Simulation summary

- Ru4AgGa5 [P4/mmm, No. 123]: DFT-r2SCAN product of resistivity and electron mean free path along the least favourable axis 27.7 ×10⁻¹⁶ Ω m²
- FeTi3V2(PO4)6 [R3, No. 146]: r²SCAN+U Fe 3d PDOS per atom integrated over occupied states 6.1, centroid of the occupied Fe 3d PDOS (E_VBM = 0) -3.44 eV, Ti 3d PDOS per atom integrated over occupied states 1.9, centroid of the occupied Ti 3d PDOS (E_VBM = 0) -6.49 eV, V 3d PDOS per atom integrated over occupied states 3.4, centroid of the occupied V 3d PDOS (E_VBM = 0) -1.20 eV
- SrLa3VO8 [Cmcm, No. 63]: DFT-HSE06 calculated smallest direct band-gap energy Eg,dir 4.06 eV, calculated electronic band gap Eg with SOC included 4.05 eV
- Hf2MoGa5 [I4/mmm, No. 139]: DFT-r2SCAN spectral position of the reflectivity minimum 410 nm, reflectance R(λ_dip) 51 %